## HfRhP in Pnma, +3% (001) biaxial strain
r²SCAN results
remark: doubtful
electronic density of states near the Fermi level (within about 0.4 eV): 0.207 states/eV per atom

## Pt₃Se in Cmcm
r²SCAN results
longest Se bond length in the first coordination shell: 3.121 Å